Computed values

Crystal; Case; Functional; Remark; Energy above the polar Pca2_1 film [meV per formula unit]
P21/c HfO2 with 6.25% of the cations replaced by Sc, charge-balanced by O vacancies at 1.56% site concentration; in-plane lattice fixed to the polar phase's (111) plane at +3% biaxial strain, most stable orientation of this phase, one Hf30Sc2O63 special quasirandom structure; DFT (PBEsol); not checked against measurements; -55.3
tetragonal P42/nmc Hf0.5Zr0.5O2 with Er substituting 6.25% of the cation sites and charge-compensating vacancies on 1.56% of the O sites; in-plane lattice fixed to the polar phase's (111) plane at -2% biaxial strain, most stable orientation of this phase, one Hf15Zr15Er2O63 special quasirandom structure; DFT (PBEsol); "the same calculation in r2SCAN+rVV10 missed its lab check; the tetragonal cell is distorted, and is tetragonal only on average"; -1.9